Calculated properties

- O_i near the a-Al₂O₃/a-SiO₂ interface, in a-Al₂O₃, 3.4 Å from interface 1, nearest neighbours 1 O + 1 Si (q = +1) and 2 Si (q = -2): r2SCAN meta-GGA (remark: one site in one model; a metastable level in HSE06; the defect moves or rebonds away from this site; its depth differs with its charge; the same calculation in HSE06 missed its lab check) Fermi level above the amorphous Al₂O₃ VBM at which charge states 0 and -1 have equal formation energy 1.78 eV